Simulation summary

crystal	space group	theory	remark	result
Tl₃Pm₂TbTe₆	C2/m, monoclinic	hybrid DFT (HSE06)	4f levels left out	calculated bandgap energy 0.92 eV
Mg₂CdTeSe₂	Cmc2₁, orthorhombic	r²SCAN+rVV10 shifted to the HSE06 gap	-	E_onset (direct absorption, α = 1/μm) 2.89 eV; calculated absorption threshold measured from the band-gap energy 0.07 eV; E_onset (direct absorption, α = 10/μm) 3.85 eV; optical absorption coefficient for vertical transitions at a wavelength of 589 nm 0.00 per μm; ideal PCE at 0.5 μm absorber thickness (direct transitions only) 5.9 %
Ac₂HfP₂N₆	R3̄m, rhombohedral	DFT (r2SCAN)	-	energy above the ground-state hull 0.0 meV/atom; cohesive energy 5.91 eV per atom; mass density 8.41 g/cm3; SOC-corrected formation energy -1.459 eV per atom
TiV₃(PO₄)₆	R3, rhombohedral	r²SCAN+U	-	V/N 12.8 A^3/atom
GaUBr₅	C2/c, monoclinic	hybrid DFT (HSE06)	-	calculated bandgap energy 2.60 eV
TaOF₃	Cmcm, orthorhombic	r²SCAN+rVV10	-	c-axis electron effective mass 0.35 mₑ; effective mass of electrons along the crystallographic b axis 0.58 mₑ
CaAg2Zn	Cmcm	DFT (r2SCAN)	-	formation enthalpy -0.22 eV per atom
Ag₂As₂O₇	C2/c, monoclinic	DFT (r2SCAN)	-	average Bader charge of Ag 1.12 e; average Bader charge of As 2.81 e; average Bader charge of O -1.12 e
C₁₃H₁₀BrN₃O	P1̄, triclinic	r²SCAN+rVV10	-	mean C Bader volume 9.5 Å³; mean H Bader volume 6.2 Å³; mean O Bader volume 18.3 Å³; mean N Bader volume 14.0 Å³; mean Br Bader volume 35.1 Å³
Ba₅Ta₂O₉Cl₂	P6₃/mmc, hexagonal	DFT (r2SCAN)	-	dE_g/dP 1.7 meV/GPa; calculated band gap volume deformation potential -0.10 eV; calculated change in the smallest direct energy gap per unit volumetric strain -0.10 eV; K 55.3 GPa
Co₃Si	I4/mcm, tetragonal	DFT (r2SCAN)	-	principal component of the electric field gradient at the silicon site -0.76 ×10²¹ V/m²; η of the EFG at Si 0.32
Pd₂GaAl₈	C2/m, monoclinic	DFT (r2SCAN)	-	principal component of the electric field gradient at the palladium site -3.62 ×10²¹ V/m²; η of the EFG at Pd 0.27; magnitude of CQ(Pd) 57.8 MHz; position of the highest-frequency peak in the palladium NQR spectrum 17.1 MHz; principal component of the electric field gradient at the gallium site -6.27 ×10²¹ V/m²; η of the EFG at Ga 0.72
Ba₆SbS₄	Cmcm, orthorhombic	r²SCAN+rVV10	-	average Bader charge of Ba 1.33 e; average Bader charge of Sb -1.90 e; average Bader charge of S -1.48 e
CuPtS2	Pmna	DFT (r2SCAN)	-	magnitude of CQ(S) 7.44 MHz; position of the highest-frequency peak in the sulfur NQR spectrum 3.80 MHz
NbVMoFe	F4̄3m, cubic	r²SCAN with spin–orbit coupling	-	μ_orb of Nb (spins ∥ a) -0.014 μB; μ_orb of V (spins ∥ a) -0.036 μB; μ_orb of Fe (spins ∥ a) 0.048 μB
β-GaSe	P63/mmc	r²SCAN+rVV10 shifted to the HSE06 gap	-	calculated absorption threshold measured from the band-gap energy 0.24 eV; E_onset (direct absorption, α = 10/μm) 3.55 eV; optical absorption coefficient for vertical transitions at a wavelength of 589 nm 0.95 per μm; ideal PCE at 0.5 μm absorber thickness (direct transitions only) 17.5 %
C₇H₈O₂S	P2₁/c, monoclinic	r²SCAN+rVV10	-	electron effective mass m* 7.50 mₑ
La₄SbTe₇	P4̄m2, tetragonal	r²SCAN+rVV10	-	C11 98.7 GPa; C12 55.9 GPa; C13 31.4 GPa; C33 103 GPa; C44 29.0 GPa; C66 41.2 GPa
Fe₅SiB₂	I4/mcm, tetragonal	DFT (r2SCAN)	metallic, and in good metals electrons carry most of the heat	PBEsol Wiedemann-Franz electronic thermal conductivity κel at 300 K 11 W m-1 K-1; K/μ 1.62; longitudinal acoustic velocity 7.34 km/s; transverse sound velocity 4.27 km/s; average sound velocity 4.74 km/s; Debye temp. 657 K; minimum lattice thermal conductivity 1.9 W m-1 K-1
La2NiAl10	I4/mmm	DFT (r2SCAN)	-	V/N 19.6 A^3/atom
AgPtSbO₆	P3̄1c, trigonal	DFT (r2SCAN)	-	absolute local spin moment on Ag including SOC 0.43 μB
C₈H₈ClIO	P2₁/c, monoclinic	r²SCAN+rVV10	-	shortest H–O distance 0.98 Å; shortest C–H distance 1.08 Å; distance between nearest carbon atoms 1.39 Å; shortest C–Cl distance 1.74 Å; shortest C–I distance 2.16 Å
Sr2NiCuSn4	Amm2	DFT (r2SCAN)	metallic, and in good metals electrons carry most of the heat	K/μ 1.84; longitudinal acoustic velocity 3.98 km/s; transverse sound velocity 2.23 km/s; average sound velocity 2.48 km/s; Debye temp. 253 K; minimum lattice thermal conductivity 0.55 W m-1 K-1
BaCo₂(PO₄)₂	P3̄, trigonal	r²SCAN+U	-	K/μ 3.74; longitudinal acoustic velocity 5.36 km/s; transverse sound velocity 2.38 km/s; average sound velocity 2.69 km/s; Debye temp. 321 K; minimum lattice thermal conductivity 0.91 W m-1 K-1
Ba₂AgIn₂	C2/m, monoclinic	DFT (r2SCAN)	-	V/N 34.5 A^3/atom
V₃Rh	Immm, orthorhombic	DFT (r2SCAN)	-	CIE L* 83; CIELAB red-green coordinate a* 2; CIELAB yellow-blue coordinate b* 5; chroma in the CIE L*a*b* colour space 5
NaPdZr2F11	C2/m	DFT (r2SCAN)	-	mean-field ordering temperature 14 K; paramagnetic Curie–Weiss temperature -14 K; magnon bandwidth W 3.6 meV; maximum magnon propagation speed 3.8 km/s
Ba3NiGe2O8	P-3m1	r²SCAN+U	-	electron eff. mass (ab plane) 4.3 mₑ
AgRe2O8	P-1	r²SCAN+rVV10	-	absolute local spin moment on Ag including SOC 0.50 μB; total spin mag. moment incl. SO coupling 0.99 μB per formula unit
Tb₃ReO₇	Amm2, orthorhombic	DFT (r2SCAN)	-	K/μ 1.94; longitudinal acoustic velocity 5.23 km/s; transverse sound velocity 2.89 km/s; average sound velocity 3.22 km/s; Debye temp. 407 K; minimum lattice thermal conductivity 1.1 W m-1 K-1
NbRhIrPt	Pmmm	DFT (r2SCAN)	-	average Bader charge of Nb 1.64 e; average Bader charge of Rh -0.29 e; average Bader charge of Ir -0.63 e; average Bader charge of Pt -0.72 e
BaEu₆H₂Si₃B₆O₂₆	P6mm, hexagonal	DFT (r2SCAN)	-	average Bader charge of Ba 1.67 e; average Bader charge of Eu 2.18 e; average Bader charge of H 0.61 e; average Bader charge of Si 3.31 e; average Bader charge of B 2.44 e; average Bader charge of O -1.56 e